First-principles data

We ran r²SCAN+rVV10 on GaN(10-10) carrying 4.1 × 10¹⁴ HCl cm⁻² on a termination of one OH per top Ga and one H per top N (A = 0.99 nm² per surface cell) (remark: a rebuilt layer, which a real surface needn't reach) and found that its change in the vacuum level from the unmodified surface, with potentials aligned deep in the slab is 1.34 eV.